Computed values

NaLi2Ni(CO3)(PO4) (P2_1)
functional: r2SCAN+U
quadrupole coupling size (Ni): 12.5 MHz
highest NQR line (Ni): 6.33 MHz
field gradient Vzz (C): 2.99 ×10²¹ V/m²
field gradient's asymmetry (C): 0.06
field gradient Vzz (P): 0.58 ×10²¹ V/m²
field gradient's asymmetry (P): 0.66